{"compound": "reaction 3 Ir(CH2CHCH2)(CO)3(g) + 5 SiH3N(CH3)2(g) → Ir3Si5(s) + 3 CH3CHCH2(g) + 5 CH3NCH2(g) + 9 CO(g) + 17/2 H2(g)", "method": "RPBE//rev-vdW-DF2", "remark": "this method missed its lab check, putting depositions too far uphill", "electronic reaction energy [eV]": 4.92, "reaction free energy with each gas at 1 bar (200 °C) [eV]": -7.38, "reaction free energy with each gas at 1 bar (300 °C) [eV]": -9.64, "reaction free energy with each gas at 1 bar (400 °C) [eV]": -11.90}
{"compound": "Mo monomer at a close-packed step on Rh(100)", "method": "RPBE", "remark": "the same calculation in r2SCAN+rVV10 missed its lab check on barriers", "hopping barrier on the upper terrace [eV]": 1.253, "hopping barrier along the step's foot [eV]": 0.925, "barrier for descending the step by a hop, from its upper edge [eV]": 1.674, "Ehrlich-Schwoebel barrier by a hop (descent saddle less terrace saddle) [eV]": 0.738, "barrier for descending the step by exchange, from its upper edge [eV]": 0.449, "Ehrlich-Schwoebel barrier by exchange (descent saddle less terrace saddle) [eV]": -0.487}
{"compound": "bare amorphous InGaZnO4", "system": "B atom (in a molecule with no bond to the surface; bonded to 4 H and B; one of 2 alike) of intact adsorbed B2H6, coverage 0.86 per nm²", "method": "HSE06 ΔSCF on r²SCAN+rVV10 geometries", "remark": "not checked against measurements; one small patch, and a learned potential made the glass; at best metastable, as a reacted form is lower", "core-level B 1s binding-energy shift (relative to B bonded to 4 H and B in gaseous B2H6) [eV]": -0.23}
{"compound": "amorphous multicomponent oxide with In, Ga and Zn cations in a mole ratio of 3:1:1", "system": "O atom (bonded to 2 In, 1 Ga and 1 Zn at 1.88 to 2.37 Å), defect-free, quenched sample 3", "method": "LAK on r²SCAN geometries", "remark": "such values missed their lab check; a learned potential made the glass", "quadrupole coupling C_Q of ¹⁷O [MHz]": -1.82}
{"compound": "β-Si3N4(0001) with mixed OH/NH termination (6.0 and 6.0 groups per nm², respectively)", "system": "tris(acetylacetonato)ruthenium adsorbed, 1.50 nm² cell, gas at 10 Pa", "method": "transition-state theory on rev-vdW-DF2//r²SCAN+rVV10", "remark": "not checked against measurements; a lower, reacted state exists; the slab has a lower form", "log10 of the equilibrium fractional coverage by the intact molecule, ignoring reactions (250 °C)": -9.1}
{"compound": "gaseous AlH2(iPr)", "system": "name: dihydrido(isopropyl)aluminium", "method": "ωB97M-V//ωB97X-D3(BJ)", "change in the cation's energy on relaxing from the neutral's geometry [eV]": -0.95}
{"compound": "TiAlN2", "space_group": "I41/amd", "system": "Sn migration by the vacancy mechanism, an ordered alloy, on N's site, paired with a vacancy of N", "method": "r2SCAN meta-GGA", "Bader charge of Sn (in the lowest state) [e]": -1.93, "magnetic moment of Sn (in the lowest state) [μB]": 0.0, "relaxation volume (in the lowest state) [Å³]": 24.7, "shortest Sn-Al distance (in the lowest state) [Å]": 2.27, "shortest Sn-Ti distance (in the lowest state) [Å]": 2.39, "shortest Sn-N distance (in the lowest state) [Å]": 2.85}
{"compound": "reaction Ru(C2H5)Cp(CO)2* + O* → Ru(C2H5)Cp(CO)* + CO2* on Ru(0001)", "method": "rev-vdW-DF2", "remark": "this method puts whole depositions too far uphill", "reaction energy (each species adsorbed separately) [eV]": 0.81}
{"compound": "Ti2AlC", "space_group": "P6_3/mmc", "system": "O_{i} migration, at the highest saddle for diffusion within the (001) plane, O next to 1 Al and 2 Ti", "method": "r2SCAN meta-GGA", "vibrational energy ħω of O in the fixed host (lower of two modes across the path) [meV]": 49, "vibrational energy ħω of O in the fixed host (higher of two modes across the path) [meV]": 69}
{"compound": "clean Si(001)-(2×1) apart from the reaction site", "system": "reaction GeH2* → GeH* + H* (decomposition of an adsorbed fragment; the group's H moves to a surface Si atom that is bonded to its site) bridging neighbouring atoms of two dimers in one row (Si and Si), 2.36 nm² cell", "method": "transition-state theory on rev-vdW-DF2//r²SCAN+rVV10", "remark": "r2SCAN+rVV10 missed its lab check on barriers; a state with two lone dangling bonds may have a lower, spin-polarized form", "log10 of the rate constant of crossing the barrier in s⁻¹ (400 °C)": 9.7, "log10 of the rate constant of crossing the barrier in s⁻¹ (600 °C)": 10.4, "log10 of the rate constant of crossing the barrier in s⁻¹ (800 °C)": 10.9, "log10 of the rate constant of crossing the barrier in s⁻¹ (1000 °C)": 11.3}
{"compound": "a Si dangling bond (backed by two Si and one O) near the interface of HfO2 on Si(001)", "system": "0.6 Å into the Si from interface 2, the lower (001) face of Si against HfO2, total charge +1, reaction: Si-H + H in a bond of the channel → bare Si + H2", "method": "HISS + transition-state theory with a kT/h prefactor", "remark": "one path at one site in one model; the same calculation in HSE06 missed its lab check", "log10 of the zero-point-corrected forward rate per second (at 125 °C)": -1.9, "log10 of the zero-point-corrected forward rate per second (at 400 °C)": 4.4, "log10 of the zero-point-corrected reverse rate per second (at 125 °C)": 2.9, "log10 of the zero-point-corrected reverse rate per second (at 400 °C)": 7.2}
{"compound": "a-Zr2Al2O7", "system": "reaction Zr-O + HF → Zr-F + H-O of one molecule with one Zr-O bond, at one 2.12 Å bond picked for a low transition state, with the attacked Zr bonded to 6 O, and the leaving O to 2 Al and 1 Zr at angles of 108° and 130° to the bond", "method": "r²SCAN+rVV10", "remark": "this method missed its lab check on reaction energies; a learned potential made the glass; other bonds change too; the search is unsure in glasses with a metal; the molecule falls apart with no barrier; the attacked bond doesn't fully break", "free energy of reaction (each gas at 1 bar, 25 °C) [eV]": -0.49, "free energy of reaction (each gas at 1 bar, 400 °C) [eV]": 0.11, "free energy of reaction (each gas at 1 bar, 900 °C) [eV]": 0.89}